First-principles data

Q: What does HISS give for a neutral Al-on-Ag antisite (AlAg) (5-fold site) in BaAg2Al2 (space group P4/nmm, #129) (supercell size: 30 atoms)?
A: The density of states within about 0.4 eV of the Fermi energy is 0.437 states/eV per atom.

Task: estimate the HSE06 hybrid DFT result for Y3RhIn3Ge2 (space group P-62m, #189).
Answer: density of states within about 0.4 eV of the Fermi energy 0.263 states/eV per atom